Q: What does LAK on r2SCAN geometries give for an In atom (bonded to 4 O; 2.61 Å from the defect) at interstitial H (charge +1; as a hydroxyl; nearest metals In at 2.4 Å, Zn at 2.5 Å, Zn at 2.6 Å, In at 2.6 Å and Ga at 2.7 Å) in InGaZnO4 in the amorphous state (remark: such values missed their lab check, which had only other elements; a learned potential made the glass)?
A: The ¹¹⁵In C_Q is -173 MHz.